DFT results

Compound  Case  Method  Remark  Thermochemical reaction threshold ΔE(0 K) [eV]
gas-phase dissociative electron attachment e⁻ + Ru(dmbd)(CO)2 → Ru(dmbd)(CO)⁻ + CO  dmbd: 2,3-dimethylbutadiene  PBE0-D3(BJ)//ωB97X-D3(BJ)  not checked against measurements  1.22